{"compound": "CH3OH_ads on ruthenium (0001)", "method": "detailed balance with unit sticking on optB88-vdW//rev-vdW-DF2", "remark": "the same calculation in rev-vdW-DF2 missed its lab check on binding energies", "log10 of the desorption rate constant in s⁻¹ (200 °C)": 8.4, "log10 of the desorption rate constant in s⁻¹ (300 °C)": 9.6, "log10 of the desorption rate constant in s⁻¹ (400 °C)": 10.5}
{"compound": "H2O_ads on molybdenum (321)", "method": "detailed balance with unit sticking on RPBE//rev-vdW-DF2", "remark": "the same calculation in rev-vdW-DF2 missed its lab check on binding energies", "log10 of the desorption rate constant in s⁻¹ (200 °C)": 10.8, "log10 of the desorption rate constant in s⁻¹ (300 °C)": 11.5, "log10 of the desorption rate constant in s⁻¹ (400 °C)": 12.0}